First-principles data

Si(100)-(2×1) surface made up of H–Si–Si–NH₂ dimers with all NH₂ groups on one side of the row, band of the antisymmetric Si-C stretch of CH3 bonded to Si (mixed with the rock of CH3 bonded to Si; 2 modes per cell) at the reacting site after the step N-H* + SiMe3(NMe2) → N-SiMe3* + HNMe2, 1.2 nm² surface cell; rev-vdW-DF2 (remark: the product may have lower forms); mean length of the stretching bonds: 1.881 Å
SiO₂ (amorphous, surface OH: 4.1 nm⁻²), band of the symmetric C-H stretch of CH3 bonded to C (mixed with the antisymmetric C-H stretch of CH3 bonded to N; one mode per cell) at the reacting site after the step O-H* + O-Hf(NEtMe)3* → (O)2Hf(NEtMe)2* + HNEtMe (earlier: Hf(NEtMe)4 binds at O-H and loses NEtMe as HNEtMe), 1.5 nm² surface cell; rev-vdW-DF2 (remark: one small patch, and a learned potential made the glass; the product may have lower forms); mean length of the stretching bonds: 1.102 Å
β-Si3N4(0001) with 6.0 NH2 and 6.0 NH per nm², band of the antisymmetric Si-N stretch of NH bonded to two Si (one mode per cell) at the reacting site before the step N-H* + Hf(NEtMe)4 → N-Hf(NEtMe)3* + HNEtMe, 1.5 nm² cell; r²SCAN+rVV10; mean length of the stretching bonds: 1.709 Å; Cartesian force constant between the bond's two atoms (along the bond): 20.4 eV/Å²